AgBiFe<sub>2</sub>O<sub>6</sub>(O<sub>2</sub>) [P1] | r2SCAN+U | total magnetic moment per atom 0.00 μB/atom